AuLi3 in Pm-3m by PET-OMAD-S (machine-learned potential) => Hill-averaged shear modulus GH 13.58 GPa, E_Hill 35.58 GPa, elastic constant C11 41.56 GPa, elastic constant C12 26.04 GPa, elastic constant C44 19.74 GPa
Ta2NbC3 in P-62m by PET-OMat-S (machine-learned potential) => elastic constant C44 136.3 GPa, Voigt-Reuss-Hill Poisson ratio ν_VRH 0.281, longitudinal sound velocity vl (polycrystalline) 6.316 km/s, vt (polycrystal) 3.486 km/s, Debye temperature (elastic) 501.6 K
full-Heusler MnNi2Ge by DFT (PBE) => magnetic moment 1.0 μB per atom
MgZnO2 in Pmn21, +1% (001) biaxial strain by DFT (PBEsol) => atomic volume 12 Å3/atom
MnGa2SiO6 in P-6m2 by DFT (PBEsol) => N(E) within ~0.2 eV of EF 0.150 states/eV per atom
Li2SrSiO4 in P3121, +3.38% shear strain between [11-20] and [1-100] by DFT (PBEsol) => energy relative to the unstrained structure 2.240 meV atom⁻¹, shear stress 1.872 GPa
W2Mo2SeTe7 in Pm, -1% (001) biaxial strain by PBE+D3(BJ) => atomic volume 24 Å3/atom
BeCd2ZnSe4 in Pm, -0.75% (100) biaxial strain by PBE+D3 => me* 0.11 m_0
LuF3 in P-3m1, -3.6% uniaxial strain along [0001], other dimensions held by PBE+D3 (remark: doubtful) => lowest optical-branch frequency at the BZ center (negative for an imaginary mode) 52.82 cm-1
LuVIn in Fmm2, ε_biax = +1.5% in the (010) plane, all other strains zero by DFT (PBEsol) => ⟨dNN⟩ 2.908 Å, shortest Lu–X distance (X in the first shell) 2.979 Å, maximum first-shell Lu–neighbour separation r_max 3.652 Å
GaAlN2 in Cm, -2.4% (100) biaxial strain by HSE06@PBE => calculated bandgap 4.3 eV
TlBiSe2 in R-3m, +1% (0001) biaxial strain by DFT (PBE) => calculated bandgap 0.0 eV
wurtzite CuCl in P63mc by DFT (PBEsol) => calculated lowest direct band-gap energy E_dir 0.429 eV; vs lab value: CuCl (F-43m): band gap = 3.4 eV (direct)
Ga2S2Te in I41md, -3.6% (001) biaxial strain by MACE-MPA-0+D3(BJ) (machine-learned potential) => atomic volume 24 Å3/atom
GeSb2Te4, two-dimensional structure by HSE06@PBE => calculated lowest direct band-gap energy E_dir 0.940 eV
LiBi in P4/mmm by DFT (PBEsol) (remark: doubtful) => N(E) within ~0.2 eV of EF 0.322 states/eV per atom
CrTe2, two-dimensional structure by DFT-LDA (remark: not the ground state) => N(E) within ~0.2 eV of EF 0.630 states/eV per atom, near-EF spin polarization 71.66 %, maximum atom-resolved spin moment 2.949 Bohr magnetons
Na2WO4 in Fd-3m by DFT (PBEsol) => calculated bandgap 4.9 eV
CdGa2GeN4 in I-4 by SevenNet-l3i5 (machine-learned potential) => ΔEf -0.2 eV atom⁻¹
CoCu in P3m1, +1.5% (0001) biaxial strain by optB88-vdW => atomic volume 12 Å3/atom
LaBiGa2O6 in P4/mmm by DFT (PBEsol) => calculated lowest direct band-gap energy E_dir 2.657 eV
Li2HSeCl in Imma by DFT (PBEsol) => ε(0) 5
W4Se7Te in P3m1, -1.5% (0001) biaxial strain by PBE+D3(BJ) => (0001) out-of-plane strain 0.600 %
HfW2VSi4 in Pm by PET-OMat-S (machine-learned potential) => atomic volume 15 Å3/atom
Li4NbO4 in I4/m, +1% (001) biaxial strain by DFT (PBEsol) => lattice parameter a 7.710 Å, lattice parameter c 3.230 Å, density 3.194 g/cc, ⟨dNN⟩ 1.932 Å, shortest O–X distance (X in the first shell) 1.932 Å, maximum first-shell O–neighbour separation r_max 2.048 Å
ScY2N3 in P-3m1, same cell size and shape as GdY2N3 by DFT (PBEsol) => Hill-averaged shear modulus GH 102.0 GPa, E_Hill 239.1 GPa, elastic constant C11 269.0 GPa, elastic constant C12 57.85 GPa, elastic constant C13 35.95 GPa, elastic constant C33 294.9 GPa
Ta5MoC6 in C2/m by PET-OMat-S (machine-learned potential) => atomic volume 11 Å3/atom
La3In4Cl in I4/mcm, -1.5% (100) biaxial strain by DFT (PBEsol) => atomic volume 26 Å3/atom
Na2TaNbO6 in P4/mmm, -4.5% biaxial strain in the (001) plane, other dimensions held by DFT (PBEsol) => calculated bandgap 1.8 eV
Ba2TaSnO6 in P4/mmm, +2.4% (100) biaxial strain by PET-OMat-S (machine-learned potential) => energy relative to the unstrained structure 11.83 meV atom⁻¹, ⟨σ∥⟩ (tension positive) 4.982 GPa
W2Se3Te in Pmc21 by optB88-vdW (remark: doubtful) => me* 0.46 m_0
MgGa2S2Se2 in C2, +2.25% (001) biaxial strain by DFT (PBE) => atomic volume 25 Å3/atom